DFT results

At the HSE12s level, SrMgTiPt2 in I-4m2 (remark: without LO-TO splitting) shows a top zone-centre optical mode of 316 1/cm. According to PET-OMAD-S (machine-learned potential), orthorhombic V5Zn in Cmmm (remark: without LO-TO splitting) has a top zone-centre optical mode of 292 1/cm.